a (101)-oriented tetragonal Zr$_4$CoPt surface (No. 124) (slab thickness = 8.3 Å) was studied in MVS, where its density of electronic states g(E) within roughly 0.2 eV on either side of the Fermi level equals 0.967 states/eV per atom.

tetragonal Ni$_4$Zn (No. 87) was studied in DFT-r2SCAN, where its density of electronic states g(E) within roughly 0.2 eV on either side of the Fermi level equals 0.889 states/eV per atom, its spin polarisation in the vicinity of the Fermi level equals -60.02 % and its largest local spin magnetic moment μ$_{spin}$ equals 0.583 μB.

a (110)-oriented tetragonal Sc$_4$ZrRh$_5$ surface (No. 123) (slab thickness = 6.8 Å) was studied in DFT-PBEsol, where its density of electronic states g(E) within roughly 0.2 eV on either side of the Fermi level equals 0.615 states/eV per atom.

Within DFT-HSE06, the (010) surface of Co2PtNi3 (Amm2) (7.7 Å film) (remark: doubtful: the run may have ended in a false, metastable or unconverged electronic or spin state) is found to have a density of electronic states g(E) within roughly 0.2 eV on either side of the Fermi level of 0.225 states/eV per atom, a spin polarisation in the vicinity of the Fermi level of 1.82 % and a largest local spin magnetic moment μ$_{spin}$ of 2.233 μB.

The (110) surface of CoPt8 (I4/mmm) (17.5 Å film) was studied in DFT-r2SCAN (remark: doubtful: the cells may be in different spin or electronic states, so their differences needn't come from the stated change), where its density of electronic states g(E) within roughly 0.2 eV on either side of the Fermi level equals 1.103 states/eV per atom, its spin polarisation in the vicinity of the Fermi level equals -12.30 % and its largest local spin magnetic moment μ$_{spin}$ equals 2.345 μB.

A thin (10-10)-oriented layer of KCoCl$_3$ (around 12 Å in thickness, indices relative to the ordered structure's axes, outermost K exchanged for Cs) was studied in DFT-PBEsol, where its density of electronic states g(E) within roughly 0.2 eV on either side of the Fermi level equals 0.848 states/eV per atom, its spin polarisation in the vicinity of the Fermi level equals -94.67 % and its largest local spin magnetic moment μ$_{spin}$ equals 2.449 μB.

a (110)-oriented tetragonal TiTa$_2$ surface (No. 139) (slab thickness = 13.9 Å) was studied in DFT-r2SCAN, where its density of electronic states g(E) within roughly 0.2 eV on either side of the Fermi level equals 1.496 states/eV per atom.

Within HISS+SOC, a (110)-oriented cubic ScHfRuCo surface (No. 216) (slab thickness = 8.9 Å) is found to have a density of electronic states g(E) within roughly 0.2 eV on either side of the Fermi level of 0.393 states/eV per atom.

a (11-20)-oriented trigonal PdPtGe surface (No. 156) (slab thickness = 8.1 Å) was studied in DFT (LDA) (remark: doubtful), where its density of electronic states g(E) within roughly 0.2 eV on either side of the Fermi level equals 0.503 states/eV per atom.

a (110)-oriented tetragonal Ti$_4$Mo surface (No. 87) (slab thickness = 10.1 Å) was studied in DFT-r2SCAN, where its density of electronic states g(E) within roughly 0.2 eV on either side of the Fermi level equals 1.371 states/eV per atom.

Within DFT-PBEsol, the (11-20) surface of Ni3Fe (R-3m) (4.9 Å film) is found to have a density of electronic states g(E) within roughly 0.2 eV on either side of the Fermi level of 1.560 states/eV per atom, a spin polarisation in the vicinity of the Fermi level of -74.64 % and a largest local spin magnetic moment μ$_{spin}$ of 2.948 μB.

Within r2SCAN+SOC, a (100)-oriented tetragonal SrAg$_2$SbAs surface (No. 129) (slab thickness = 11.5 Å) is found to have a density of electronic states g(E) within roughly 0.2 eV on either side of the Fermi level of 0.452 states/eV per atom.

rhombohedral Ca$_2$Pd$_6$Si (No. 166) was studied in mBEEF, where its density of electronic states g(E) within roughly 0.2 eV on either side of the Fermi level equals 0.238 states/eV per atom.

a (001)-oriented monoclinic Ni$_8$Ga$_2$Sb surface (No. 12) (slab thickness = 10.9 Å) was studied in DFT-HSE06, where its density of electronic states g(E) within roughly 0.2 eV on either side of the Fermi level equals 0.465 states/eV per atom.

a (101)-oriented tetragonal CaLa$_2$O$_2$ surface (No. 139) (slab thickness = 12.0 Å) was studied in DFT-r2SCAN, where its density of electronic states g(E) within roughly 0.2 eV on either side of the Fermi level equals 0.806 states/eV per atom.

Within DFT-PBEsol, a (101)-oriented tetragonal Ti$_4$Ru$_5$Si surface (No. 123) (slab thickness = 11.9 Å) is found to have a density of electronic states g(E) within roughly 0.2 eV on either side of the Fermi level of 0.459 states/eV per atom.

a (110)-oriented tetragonal Sc$_2$HfGa surface (No. 123) (slab thickness = 9.0 Å) was studied in DFT-PBEsol, where its density of electronic states g(E) within roughly 0.2 eV on either side of the Fermi level equals 1.252 states/eV per atom.

Within DFT-PBEsol, a thin (100)-oriented layer of Mg$_2$LaSnGe (~9 Å thick, outermost Mg replaced by Cd) (remark: doubtful) is found to have a density of electronic states g(E) within roughly 0.2 eV on either side of the Fermi level of 0.477 states/eV per atom.

A sheet of AgBrCl (Cm) (2 layers) was studied in DFT (LDA), where its density of electronic states g(E) within roughly 0.2 eV on either side of the Fermi level equals 0.695 states/eV per atom.

a (110)-oriented orthorhombic V$_2$Pd$_3$ surface (No. 63) (slab thickness = 8.9 Å) was studied in DFT-r2SCAN, where its density of electronic states g(E) within roughly 0.2 eV on either side of the Fermi level equals 1.089 states/eV per atom.

SrMgAu5 (I-4m2) was studied in vdW-DF-cx, where its density of electronic states g(E) within roughly 0.2 eV on either side of the Fermi level equals 0.358 states/eV per atom.

Within DFT-PBEsol, a (110)-oriented tetragonal GaGe$_2$Sb surface (No. 122) (slab thickness = 4.2 Å) (remark: doubtful) is found to have a density of electronic states g(E) within roughly 0.2 eV on either side of the Fermi level of 0.162 states/eV per atom.

Within mBEEF, a (11-20)-oriented hexagonal BaAg$_2$ surface (No. 191) (slab thickness = 7.2 Å) is found to have a density of electronic states g(E) within roughly 0.2 eV on either side of the Fermi level of 0.383 states/eV per atom.

a (100)-oriented monoclinic MgBi$_2$ surface (No. 12) (slab thickness = 10.2 Å) was studied in vdW-DF3-opt2, where its density of electronic states g(E) within roughly 0.2 eV on either side of the Fermi level equals 0.547 states/eV per atom.

Within DFT-PBEsol, the (10-10) surface of Y6GaAs2 (P-62m) (6.8 Å film) is found to have a density of electronic states g(E) within roughly 0.2 eV on either side of the Fermi level of 1.414 states/eV per atom.

Within DFT-r2SCAN, a (10-10)-oriented trigonal CoPdSb$_2$ surface (No. 164) (slab thickness = 13.7 Å) is found to have a density of electronic states g(E) within roughly 0.2 eV on either side of the Fermi level of 0.596 states/eV per atom.

Within DFT-PBEsol, rhombohedral CsSmS$_2$ (No. 166) is found to have a density of electronic states g(E) within roughly 0.2 eV on either side of the Fermi level of 2.182 states/eV per atom, a mean Fermi velocity ⟨v$_F$⟩ of 0.496 10⁵ m/s, a spin polarisation in the vicinity of the Fermi level of 100 % and a largest local spin magnetic moment μ$_{spin}$ of 5.238 μB.

Within DFT-PBEsol, a (100)-oriented monoclinic Ta$_5$Ru surface (No. 12) (slab thickness = 19.4 Å) is found to have a density of electronic states g(E) within roughly 0.2 eV on either side of the Fermi level of 0.851 states/eV per atom.

rhombohedral Li$_2$CaAg$_2$P$_2$ (No. 166) was studied in r2SCAN+D4+SOC, where its density of electronic states g(E) within roughly 0.2 eV on either side of the Fermi level equals 0.074 states/eV per atom.

a (11-20)-oriented rhombohedral La$_2$PtAl surface (No. 160) (slab thickness = 13.6 Å) was studied in optPBE-vdW, where its density of electronic states g(E) within roughly 0.2 eV on either side of the Fermi level equals 0.971 states/eV per atom.

The (110) surface of Ni3Te2Se4 (C2/m) (3.6 Å film) was studied in DFT (LDA) (remark: doubtful: the average over energy may be far from the value at the Fermi level itself, and can even change the other way), where its density of electronic states g(E) within roughly 0.2 eV on either side of the Fermi level equals 0.586 states/eV per atom.

a (10-10)-oriented hexagonal Sc$_3$Cu$_4$Si$_2$ surface (No. 189) (slab thickness = 21.9 Å) was studied in DFT-PBEsol, where its density of electronic states g(E) within roughly 0.2 eV on either side of the Fermi level equals 0.568 states/eV per atom.